Computed values

Pd2P3S (C2/c), wavelength: 630, thickness: 500, diameter: 5, bias: 0, gap: HSE06, bands: semilocal by a photodiode's simulation (drift-diffusion, with HSE06's gap and AMSET on r2SCAN's bands) -> quantum efficiency under 630 nm illumination 99 %
PaNbO₅ (Pnma, No. 62), element: O by harmonic phonons in HSE06 (as a correction to r2SCAN's) -> HSE06 rms displacement of O along one axis at 0 K 0.0616 angstrom, HSE06 rms displacement of O along one axis at 298 K 0.094 angstrom
K12WO6 (Im-3m) by r2SCAN meta-GGA -> largest local moment 0.01 μB, volume magnetization μ_0M 0.02 T, absolute value of the spin polarization at E_F 27 %
Cd2SbI (I-42d), (110) surface by r2SCAN+rVV10 (remark: perhaps lowered by a distortion) -> surface energy γ 0.30 J/m²
YIn11N12 (P3m1), (11-20) surface by r2SCAN+rVV10 -> surface energy γ 1.69 J/m²
MoO₃ (molybdenum(VI) oxide) (Ama2, No. 40) by a switching path (energies and Berry phases in r2SCAN+U) -> ideal polarisation reversal field 4.7 MV/cm
BaPbF₆ (barium hexafluoroplumbate) (R3̄, No. 148) by QSGW with the vertex -> E_g (QSGW with vertex corrections) 8.51 eV, E_g^dir (QSGW + vertex) 8.89 eV
MgNb2O6 (Pbcn), (310) surface by r2SCAN meta-GGA -> surface energy γ 1.20 J/m²
Na₂MgSiS₄ (C2/c, No. 15) by HSE06 hybrid DFT -> theoretical smallest direct gap 3.88 eV
MnFe₈Rh₃ (Pmmm, No. 47) by r2SCAN meta-GGA -> largest local moment 3.62 μB, volume magnetization μ_0M 2.23 T, absolute value of the spin polarization at E_F 56 %, energy advantage of parallel spin alignment over the best alternative arrangement 37 meV per magnetic atom
NaCa₂N (P3̄m1, No. 164) by r2SCAN+rVV10, harmonic -> lowest optical phonon frequency ω_opt(Γ) in r2SCAN (< 0 if imaginary) 37 1/cm, max. phonon frequency at q = 0 (r2SCAN, without NAC) 401 1/cm, softest cell-doubling zone-boundary phonon in r2SCAN (imaginary frequencies given as negative) 16 1/cm, r²SCAN minimum phonon frequency (negative if imaginary, otherwise set to 0) 0 1/cm, highest phonon frequency calculated with r2SCAN 475 1/cm, r²SCAN mean phonon frequency 211 1/cm
Ba₂CaMoO₆ (I4/m, No. 87) by r2SCAN+U -> theoretical E_gap 2.63 eV